PBEsol on r2SCAN geometries gives Na interstitial at the (111) coherent twin boundary in ZnTe (space group No. 216) (a rotation twin, charge +1) (remark: not checked against measurements) a minimum segregation energy over sites in the planar fault, for the side of the polar fault on which the defect has the lower energy, negative if bound to the fault of -0.188 eV.
r2SCAN with spin–orbit coupling predicts that AuCd-type MoIr (remark: not checked against measurements; the phonons aren't converged) has an electron-phonon coupling parameter of 0.538, a transport e-ph coupling strength in the a direction, λtr,a of 0.550, a transport e-ph coupling strength in the b direction, λtr,b of 0.584, a transport electron-phonon coupling constant λtr along c of 0.457 and an ω_log of 19.9 meV.
rev-vdW-DF2 predicts that the I_Ta defect 4.2 Å beneath the Si-terminated (10-12) surface of TaSi2 (remark: this method missed its lab check on pure metals; metastable, as a structure with a displaced host atom lies lower) has an energy to replace one tantalum atom with iodine, referred to gaseous HI less half a molecule of H2 and to solid tantalum of 6.33 eV.
HSE06 predicts that an adatom of H on free-standing monolayer GaTe (remark: the same atoms are lower as another defect; such values missed their lab check) has an ε(0/+) − Ev of 1.40 eV, an Ec − ε(0/+) of 0.77 eV, an ε(+1/0) − E_vac of -4.33 eV, an ε(−/0) − Ev of 1.72 eV, an Ec − ε(−/0) of 0.45 eV and an ε(0/-1) − E_vac of -4.01 eV.